Calculated properties

Formula	Symmetry	Case	Theory	¹⁷O A_iso [MHz]	Uniaxial hyperfine constant b of the oxygen-17 nucleus (A∥ = a + 2b) [MHz]	¹⁷O nuclear quadrupole coupling e²Qq/h [MHz]	η	Voronoi spin population of the atom [electrons]	s-projected spin magnetization within the atom's PAW sphere [electrons]
monoclinic HfO2	P2_1/c, No. 14	Cu–Al defect pair (Cu_i–Al_Hf), charge +1, spin 1/2, about C1 symmetry, nucleus: O with 1 Al at 1.92 Å, 1 Cu at 1.95 Å and 2 Hf at 2.17 to 2.22 Å, 1.95 Å from the atom with the most spin	HSE06 hybrid DFT	-40.9	-15.1	3.54	0.62	0.082	0.005